According to r2SCAN, ScPt6Zn (space group P4/mmm) has an E_form of -0.8 eV/atom.
According to r2SCAN, ordered Ba0.5Ca0.5Nb2O6 (space group P4/mmm) has an E_form of -3.0 eV/atom.
According to r2SCAN, CsBeUN3 (space group P2_1/m) has an E_form of -1.1 eV/atom.
According to r2SCAN+U, CaNpTiO6 (space group P-31c) has an E_form of -3.2 eV/atom.
At the r2SCAN+U level, SrFe12O19 (space group P63/mmc) shows an E_form of -1.8 eV/atom.
According to r2SCAN, Ag6Au2Zn (space group C2/m) has an E_form of 0.0 eV/atom.
According to r2SCAN+rVV10, Ge2AsS2 (space group C2/m) has an E_form of -0.1 eV/atom.
According to r2SCAN+U, Ac3NiAl2O9 (space group P-3m1) has an E_form of -3.3 eV/atom.
According to r2SCAN, YMgRh4In2 (space group P4/mmm) has an E_form of -0.7 eV/atom.
At the r2SCAN level, NaBiSn2S4 (space group Fmm2) shows an E_form of -0.6 eV/atom.
At the r2SCAN+U level, LiZn2V3O8 (space group C2/c) shows an E_form of -2.3 eV/atom.
According to r2SCAN, Pd2CuSn (space group Pmma) has an E_form of -0.3 eV/atom.
At the r2SCAN+rVV10 level, H2Se (space group Pbcm) shows an E_form of 0.0 eV/atom.
According to r2SCAN, Ca4Sn2N (space group I4_1/amd) has an E_form of -0.9 eV/atom.
At the r2SCAN level, BaGeO3 (space group P-1) shows an E_form of -2.5 eV/atom.
According to r2SCAN+rVV10, C18H14ClN3 (space group P-1) has an E_form of 0.0 eV/atom.
According to r2SCAN, Sc3FeGa5 (space group Amm2) has an E_form of -0.5 eV/atom.
According to r2SCAN, CaCuZn (space group Pnma) has an E_form of -0.2 eV/atom.
At the r2SCAN+U level, CaMnSbO6 (space group P-31c) shows an E_form of -2.0 eV/atom.
According to r2SCAN+rVV10, CO2 (space group P4_2/mnm) has an E_form of -1.4 eV/atom.
According to r2SCAN+U+rVV10, PbSnVCl6 (space group P-31c) has an E_form of -1.3 eV/atom.
At the r2SCAN level, Ti3Cu2Zn (space group P4/mmm) shows an E_form of -0.1 eV/atom.
According to r2SCAN+rVV10, NaTl3Ce2S6 (space group C2/m) has an E_form of -1.4 eV/atom.
At the r2SCAN level, BaFe2Ga3 (space group Cmcm) shows an E_form of -0.3 eV/atom.
According to r2SCAN+rVV10, Sr2LaSe3 (space group C2/m) has an E_form of -2.3 eV/atom.
At the r2SCAN level, Ti3Ni4Al2 (space group P-3m1) shows an E_form of -0.6 eV/atom.
At the r2SCAN+rVV10 level, C20H32CoN10O8 (space group P-1) shows an E_form of -0.2 eV/atom.
At the r2SCAN+rVV10 level, Cm2CCl2 (space group P-3m1) shows an E_form of -1.6 eV/atom.
According to r2SCAN, Sr2PdAu4Ge3 (space group P-4m2) has an E_form of -0.5 eV/atom.
At the r2SCAN level, Ca4MgRu (space group C2/c) shows an E_form of 0.0 eV/atom.
At the r2SCAN+rVV10 level, EuIn2Se2S2 (space group Cccm) shows an E_form of -1.2 eV/atom.
At the r2SCAN+rVV10 level, Fr2LiHoBr6 (space group Fm-3m) shows an E_form of -2.1 eV/atom.